crystal  space group  method  result
orthorhombic YNiAl2  Cmcm  BEEF-vdW  cell volume per atom 17.9 Å³/atom
AlO  Imm2  SG4  frequency of the lowest Γ-point optical mode (negative values denote imaginary frequencies) 162.3 cm-1